{"formula": "monoclinic TiSe₂O₅", "sg": "C2/c, monoclinic", "xc": "r²SCAN+U+rVV10", "mean electron effective mass [electron masses]": 1.30}
{"formula": "orthorhombic Rb₂CrCl₅·H₂O", "sg": "Pnma, orthorhombic", "xc": "r²SCAN+U shifted to the HSE06 gap", "refractive index at 589 nm (along a)": 1.69, "refractive index at 589 nm (along b)": 1.75, "refractive index at 589 nm (along c)": 1.73}
{"formula": "hexagonal Hf₃Zr₃MnSb₂", "sg": "P-62m, hexagonal", "xc": "DFT (r2SCAN)", "nearest neighbours (Zr–Mn) [Å]": 2.65, "nearest neighbours (Zr–Sb) [Å]": 2.98, "nearest neighbours (Hf–Sb) [Å]": 3.01}
{"formula": "tetragonal Sc₅Ag₄Ga", "sg": "P4/mmm, tetragonal", "xc": "DFT (r2SCAN)", "permittivity at 633 nm (ε1)": -2.7, "permittivity at 633 nm (ε2)": 10}
{"formula": "tetragonal TaNb₂W₃", "sg": "P4/mmm, tetragonal", "xc": "DFT (r2SCAN)", "reflectance (450 nm) [%]": 52, "reflectance (550 nm) [%]": 51, "reflectance (633 nm) [%]": 57, "reflectance (650 nm) [%]": 59}
{"formula": "tetragonal Zn₂Fe₂OTe₃", "sg": "P-4m2, tetragonal", "xc": "DFT (r2SCAN)", "computed band gap [eV]": 0.30}
{"formula": "tetragonal Ta₂Ru₃Ga", "sg": "P4/mmm, tetragonal", "xc": "DFT (r2SCAN)", "nearest neighbours (Ru–Ga) [Å]": 2.67, "nearest neighbours (Ta–Ru) [Å]": 2.68}
{"formula": "trigonal SrMg₂Au₂In", "sg": "P-3m1, trigonal", "xc": "DFT (r2SCAN)", "quadrupole coupling size (Mg) [MHz]": 7.47, "highest NQR line (Mg) [MHz]": 2.24}
{"formula": "trigonal CaCo₂F₆", "sg": "P-31m, trigonal", "xc": "r²SCAN+U", "elastic constant (C11) [GPa]": 133, "elastic constant (C12) [GPa]": 74.4, "elastic constant (C13) [GPa]": 68.5, "elastic constant (C33) [GPa]": 86.9, "elastic constant (C44) [GPa]": 46.0, "elastic constant (C15) [GPa]": 8.2}
{"formula": "orthorhombic Sc₂Pt₂Ga", "sg": "Immm, orthorhombic", "xc": "DFT (r2SCAN)", "field gradient Vzz (Sc) [×10²¹ V/m²]": -1.61, "field gradient's asymmetry (Sc)": 0.66, "quadrupole coupling size (Sc) [MHz]": 8.55, "highest NQR line (Sc) [MHz]": 1.75, "field gradient Vzz (Ga) [×10²¹ V/m²]": 11.6, "field gradient's asymmetry (Ga)": 0.59}
{"formula": "rhombohedral Tl₂RhCl₆", "sg": "R-3, rhombohedral", "xc": "r²SCAN+rVV10", "formation energy [eV per atom]": -1.04}
{"formula": "rhombohedral Zn₃GaRhO₆", "sg": "R3m, rhombohedral", "xc": "r²SCAN shifted to the HSE06 gap", "refractive index at 589 nm (across c)": 2.23, "refractive index at 589 nm (along c)": 2.08}